Calculations on the gas-phase reaction Mg(NEt2)2 → MgH(NEt2) + EtN=CHMe with r2SCAN-D4//PBE0-D3(BJ) (remark: not checked against measurements) yield a ΔH_rxn at 298 K of 133.3 kJ mol⁻¹.
With r2SCAN+rVV10, we obtain for the point defect W_B in hexagonal boron nitride a nearest-neighbour distance dNN of W (neighbour: N), charge +2 of 1.86 angstrom, an off-center displacement of W (charge state +2) of 1.14 angstrom, a nearest-neighbour distance dNN of W (neighbour: N), charge +1 of 1.91 angstrom, an off-center displacement of W (charge state +1) of 1.25 angstrom, a nearest-neighbour distance dNN of W (neighbour: N), charge 0 of 1.93 angstrom and an off-center displacement of W (charge state 0) of 1.37 angstrom.
Calculations on the sublimation 1/2 In2(CH2SiMe3)4(OSiMe3)2(s) → InC11H31OSi3(g) (CH2SiMe3 has SMILES C[Si](C)(C)[CH2-]) (molecular crystal, space group P-1, 2 formula units per primitive cell) with rev-vdW-DF2 (remark: this method missed its lab check on differences between like compounds; this functional's sublimation energies depend on the pseudopotentials) yield a ΔE_sub (static, no vibrations) of 175.8 kJ mol⁻¹ and a ΔH_sub(298 K) estimated as ΔE_static − 2RT of 170.8 kJ mol⁻¹.
With LAK on r2SCAN geometries, we obtain for a Ga atom (bonded to 4 O; 3.51 Å from the defect) at an O vacancy (charge +2; the missing O was bonded to 2 In and 2 Zn; nearest metals In at 2.2 Å, In at 2.4 Å, Zn at 2.7 Å, Zn at 2.9 Å and Zn at 3.1 Å) in a-InGaZnO4 cooled at a rate of 270 × 10¹² K/s (remark: such values missed their lab check; a learned potential made the glass; the sign means little, as η is near 1) a NQCC C_Q for Ga-71 of 12.4 MHz.
Calculations on HfO2 (polar orthorhombic, Pca2_1) with Zr on 50% of cation sites, dopants filling adjacent cation planes in turn, the planes perpendicular to the orthorhombic c axis of the polar phase (Hf16Zr16O64 simulation cell under stress-free conditions, homogeneous 180° switching with the roles of the ferroelectric and spacer layers reversed) with r2SCAN+rVV10 yield a mean anion displacement relative to the cations of 0.573 angstrom and an effective charge of an anion over its travel of -1.96 e.
With r2SCAN ΔSCF on r2SCAN+rVV10 geometries, we obtain for a C atom (in C16H41HfN4; bonded to 3 H and C; C-C 1.53 Å; one of 7 alike) of reacted Hf(NEt2)4 (turned into C16H41HfN4 (with H from the slab, on O)) on amorphous SiO2 with 4.1 OH per nm² (coverage 0.34 per nm²) (remark: not checked against measurements; one small patch, and a learned potential made the glass; the surface is metastable, as it has a lower form; other products may be lower) a core-level C 1s binding-energy shift (relative to C bonded to 3 H and C in gaseous Hf(NEt2)4) of 0.26 eV, an initial-state part of the C 1s shift (relative to C bonded to 3 H and C in gaseous Hf(NEt2)4) of 0.66 eV and a final-state (screening) part of the C 1s shift (relative to C bonded to 3 H and C in gaseous Hf(NEt2)4) of -0.40 eV.
Calculations on gaseous MoClBr3 (name: tribromochloromolybdenum) with B2GP-PLYP-D3(BJ)//ωB97X-D3(BJ) (remark: not checked against measurements) yield an ionisation energy (vertical) of 8.23 eV, an adiabatic ionization energy (AIE) of 8.21 eV, a vertical electron affinity EA_v of 1.97 eV, an AEA of 2.67 eV and an anion VDE of 3.27 eV.
With r2SCAN ΔSCF on r2SCAN+rVV10 geometries, we obtain for a surface Si atom (bonded to 3 Si, and to C of the adsorbate; 0.5 Å below the adsorbate-free surface's top heavy atom) beside reacted W(CO)6 (split into C5O5W (on Si) and CO (on Si)) on bare (100)-oriented silicon surface with asymmetric dimers in a primitive (2×2) pattern (surface concentration Γ = 0.85 nm⁻²) (remark: its lab check passed, but had no case like this; other products may be lower) a Si 2p3/2 BE (vs. E_vac of the adsorbate-free surface, one-point calibration to experiment) of 105.28 eV, a XPS chemical shift of Si 2p3/2 from the substrate component of 1.04 eV, a Si 2p3/2 initial-state shift vs. the substrate line of 0.82 eV and a final-state contribution to the Si 2p3/2 core-level shift relative to the substrate peak of 0.22 eV.
Calculations on a Zn atom (neighbours O at 1.91, 1.95 and 2.09 Å; H at 1.67 Å; nearest metal Zn at 2.91 Å; 1.67 Å from the defect) at interstitial H (charge -1; as H on metal; nearest metals Zn at 1.7 Å, In at 2.0 Å, Zn at 3.0 Å, In at 3.0 Å and Zn at 3.5 Å) in amorphous oxide with a metal composition of In:Ga:Zn = 2:1:3 with r²SCAN (remark: not checked against measurements; a learned potential made the glass; usually not the lowest form at this charge; without the cell's charged background, about 0.2 eV higher per unit of positive charge; with the core hole its sign may differ) yield an initial-state ΔBE(Zn 1s) vs. the Zn mean in the defect-free film of -0.08 eV and a defect-induced initial-state shift in the Zn 1s binding energy of the same atom of 0.01 eV.
With CCSD(T)//ωB97X-D3(BJ), we obtain for the dissociative attachment process e + RuCl2(CO) → Cl + RuCl(CO)⁻ in the gas phase (remark: not checked against measurements) an Eth (thermochemical, 0 K) of 0.80 eV.
Calculations on the aqueous cleavage of the Si-Si bond of Si(SiH3)F2-SiH3 (a cluster model of silicon) by HF with H3O⁺ (3 further explicit waters, etchant at 1 mol/L, its parts already together, associative path) with LC-ωPBE-D3(BJ)/SMD//B3LYP-D4 (remark: this method missed its lab check) yield a Gibbs energy change ΔG for forming the prereaction complex from the separated reactants at 25 °C of 28.0 kJ mol⁻¹, a Gibbs energy of activation for TS1 measured from the separated reactants (Si-F formation and H transfer, 25 °C) of 48.0 kJ mol⁻¹, a ΔGIM relative to the sum of the isolated reactants (adduct intermediate, T = 25 °C) of 45.0 kJ mol⁻¹, a Gibbs free energy of TS2 (Si–Si cleavage and H transfer) relative to the separated reactants at 25 °C of 125.5 kJ mol⁻¹ and a relative free energy of the product complex (PC) at 25 °C, with the sum of the isolated reactants set to zero of -82.9 kJ mol⁻¹.
With r2SCAN+rVV10, we obtain for the band of the symmetric C-H stretch of CH3 bonded to O (3 modes per cell) at the reacting site after the step O-H* + Hf(OMe)4 → O-Hf(OMe)3* + MeOH on hydroxylated α-Al2O3(0001) surface with 15.3 bridging OH groups per nm² (cell area 1.4 nm²) (remark: such values missed their lab check in r2SCAN+rVV10; the product may have lower forms) an intensity-weighted mean harmonic frequency of 2931 cm-1, an anharmonic frequency (Morse estimate) of 2796 cm-1 and an ω_harm (D in place of H) of 2101 cm-1.
Calculations on P on Si's site next to a vacancy of C in 4H-SiC [P63mc] (4H polytype, charge +2, spin 1/2, on the quasi-cubic site of C and the quasi-cubic site of Si, about C3v symmetry, nucleus: C with 4 Si at 1.87 to 1.89 Å, 4.34 Å from the atom with the most spin, mean of 6 alike) with HSE06 yield a smallest-magnitude principal value of the ¹³C hyperfine tensor of 1.99 MHz, a ¹³C hyperfine principal value A2 (intermediate in magnitude) of 2.08 MHz, a ¹³C hyperfine tensor eigenvalue with the largest absolute value of 4.08 MHz and a core contribution to A_iso(¹³C) of -0.58 MHz.
With r2SCAN on r2SCAN+rVV10 geometries, we obtain for an N atom (in C8H21HfN2O; bonded to 2 C and Hf, and to Hf of the surface) of the adsorbed product of the step O-Hf(NEt2)3* + H2O → O-Hf(NEt2)2(OH)* + HNEt2 (earlier: Hf(NEt2)4 binds at O-H and loses NEt2 as HNEt2) on hydroxylated (-111) face of monoclinic-phase HfO2 bearing 2.3 terminal and 2.3 bridging OH groups per square nanometer (surface concentration Γ = 0.76 nm⁻²) (remark: the product may have lower forms) an initial-state Bader charge of N (no core hole) of -1.30 e, a Bader charge of N with the core hole (hole charge included) of -1.21 e and a change in adsorbate Bader electron population from the ground state to the core-hole state (overestimates electron transfer) of 0.21.
With r²SCAN, we obtain for a Ga atom (neighbours O at 1.81, 1.82 and 1.90 Å; H at 1.61 Å; nearest metal Zn at 2.77 Å; 1.61 Å from the defect) at an O vacancy holding one H (charge +1; as H on metal; the missing O was bonded to 1 In, 2 Ga and 1 Zn; nearest metals Ga at 1.8 Å, Ga at 2.1 Å, In at 2.2 Å, Zn at 2.4 Å and Zn at 3.6 Å) in amorphous oxide with a metal composition of In:Ga:Zn = 1:2:1 (remark: such values missed their lab check; a learned potential made the glass) a NQCC C_Q for Ga-71 of -24.4 MHz and an asymmetry parameter of the nuclear quadrupole interaction of 0.77.
With r2SCAN+rVV10, we obtain for an M-phase (P21/c) HfO2 (001) film with 6 layers of metal ions and vacuum on both sides (2×1 cell, bare, doped with 2 Y for Hf and 1 O vacancy per 53 Å² cell, dopants in the outermost cation layer) (remark: not checked against measurements) a ΔE_sol (host + bixbyite Y2O3 → doped host + monoclinic HfO2) of -0.300 eV per Y and a doping-induced shift of the dopant-side vacuum level relative to the far-side vacuum level of -0.71 eV.
Calculations on an H atom (of a hydroxyl; nearest O at 0.990 and 1.82 Å; its O has In at 2.20 Å (which has 5 O), In at 2.24 Å (6 O), In at 2.35 Å (6 O)) at interstitial H (charge -1; as a hydroxyl; nearest metals In at 2.6 Å, In at 2.7 Å, In at 2.8 Å, In at 2.9 Å and In at 3.0 Å) in amorphous In2O3 (a-In2O3) with LAK on r2SCAN geometries (remark: such values missed their lab check, which had only other elements; a learned potential made the glass; metals trap two of the electrons, and in HSE06 such forms are almost never as stable as charge +1; includes a lasting rearrangement of the glass) yield a nuclear quadrupole coupling constant C_Q of ²H of 0.219 MHz and an asymmetry parameter of the nuclear quadrupole interaction of 0.05.
With CCSD(T)//ωB97X-D3(BJ), we obtain for the Te⁺ + OH + 2e⁻ product channel in the electron ionization of gas-phase Te(OH) (remark: not checked against measurements) an Eth (thermochemical, 0 K) of 11.46 eV.
Calculations on TiO2 rutile with mixed substitutional and interstitial Sc doping (3 Ti-site Sc and 1 Sc_i per 16 f.u.) (most stable configuration found, cell and ions fully relaxed, P1 symmetry, ideal rutile axes (a ≤ b)) with PBEsol on r2SCAN+rVV10 geometries (remark: not checked against measurements; the rutile cell can't hold a distortion that may lower it) yield a mean O Born charge Z* parallel to a of -2.66 e, a mean O BEC along b of -2.63 e and an average dynamical effective charge of oxygen in the c direction of -3.28 e.
With HSE06 on r2SCAN+rVV10 geometries, we obtain for wurtzite AlN with 8.33% In on the cation sublattice ((0001) film, in-plane biaxial strain +3%, a single quasi-random Al44In4N48 configuration) (remark: this method missed its lab check) a calculated band gap Eg (counting any defect levels) of 4.28 eV.
With r2SCAN + Landauer transport, we obtain for substitutional Ag on Si sites at the (011) twin boundary in C54 TiSi2 (3.53 solute atoms per nm², with a the shortest axis and c the longest) (remark: this method missed its lab check on pure metals' clean boundaries; may not be converged) a ΔRA relative to the clean boundary of 1.04 fΩ m², a RA of 1.87 fΩ m², an electron reflection coefficient R (mean) of 53.3 % and a conductance per area from the Landauer formula of 0.2853 ×10¹⁵ S/m².
With RPBE//r2SCAN+rVV10, we obtain for the reaction Ga(CH3)2* → GaCH3* + CH3* (decomposition of an adsorbed fragment; the group's CH3 moves to a surface Ga atom that is three or more bonds from its site, and its Ga atom bonds to a surface N atom that is two bonds from its site) at two bonded surface atoms (Ga-H and N-Ga(CH3)2) on otherwise bare GaN(10-10) (1.32 nm² surface cell) (remark: not checked against measurements) a reaction energy (negative = exothermic) of -0.21 eV and a ΔEr to the product at the lowest-energy site found of -0.38 eV.
Calculations on the gas-phase reaction InMe2(OtBu) → InMe2(OH) + Me2C=CH2 with transition-state theory on CCSD(T)//PBE0-D3(BJ) (remark: not checked against measurements) yield a log10(k∞/s⁻¹) at 200 °C of -14.3, a log10(k∞/s⁻¹) at 300 °C of -9.4 and a log10(k∞/s⁻¹) at 400 °C of -5.9.
With LAK on r2SCAN geometries, we obtain for an O atom (of a hydroxyl; neighbours Ga at 1.87 Å (which has 4 O), Ga at 2.11 Å (6 O), Ga at 2.22 Å (5 O); H at 1.008 Å; 1.01 Å from the defect) at an O vacancy holding two H (charge +2; as one H on metal and a hydroxyl; the missing O was bonded to 1 In and 2 Ga; nearest metals Ga at 1.6 Å, Ga at 2.0 Å, In at 2.6 Å, Ga at 3.2 Å and Ga at 3.3 Å) in amorphous oxide with a metal composition of In:Ga:Zn = 1:4:1 (remark: such values missed their lab check; a learned potential made the glass; the sign means little, as η is near 1) a ¹⁷O quadrupolar coupling constant C_Q of 4.18 MHz and an asymmetry parameter of the nuclear quadrupole interaction of 0.95.